Calculated properties

Compound & Case & Method & Remark & Result \\
\hline
gas-phase dissociative electron attachment e⁻ + Cu(acac)(PH3) → Cu(acac)⁻ + PH3 & acac: acetylacetonato & B2GP-PLYP-D3(BJ)//ωB97X-D3(BJ) & not checked against measurements & reaction threshold energy from thermochemistry at 0 K 1.24 eV \\
[CrO$_{2}$(OH)$_{2}$] (solvent: water) & tetrahedral shape, 2S + 1 = 1 & B3LYP-D4/C-PCM with 12 explicit outer waters & a species often fell apart among outer waters & d$_{avg}$(Cr=O) 1.574 Å; average Cr–OH bond length 1.727 Å; average number of H-bonds donated to outer-shell waters 2; mean number of H-bonds accepted by the solute from the outer waters 3 \\
m-ZrO$_{2}$ (100) slab in vacuum (P21/c, 2 cation layers) & pristine surface & one-shot HSE06 on r²SCAN+rVV10 orbitals and geometries & this method missed its lab check; the k-mesh can miss a band edge & IE from the bulk valence band edge (two-face mean) 8.23 eV \\
N2H4 adsorbed on Mo(110) precovered with 2.7 CH2CHCH2 per nm² & 1.12 nm² cell & rev-vdW-DF2 & this method missed its lab check on clean surfaces & energy of adsorption (negative = exothermic) -1.10 eV; change in E$_{ads}$ with respect to the pristine surface (positive = less strongly bound) 0.64 eV \\
cluster of 3 Au atoms on α-cristobalite SiO$_{2}$(101) with 4.9 surface F per nm² & without surface reaction & r²SCAN+rVV10 & this method missed its lab check; the flat form isn't level & energy of the heaped or upright form less the flat-lying form -0.13 eV \\
SiH$_{3}$-covered Ru/Si-terminated RuSi(110) in the CsCl structure & 0.97 nm² surface supercell & optB88-vdW//rev-vdW-DF2 & not checked against measurements; the surface itself rearranges; a forced packing, past saturation & average formation energy per adsorbed species at 9.3 per square nanometre, relative to SiH$_{4}$ and H$_{2}$ in the gas phase -0.12 eV \\
gaseous HF⁺ & doublet, cation of: hydrogen fluoride & ωB97X-D3(BJ) & - & F–H interatomic distance 1.012 Å \\
cobalt cluster (n = 3) on a bare monoclinic-phase HfO$_{2}$($\bar{1}$11) substrate & without surface reaction & DFT-PBEsol & the same calculation in r2SCAN+rVV10 missed its lab check; the heaped form may be barely stable, or a saddle & energy of the heaped or upright form less the flat-lying form 0.39 eV \\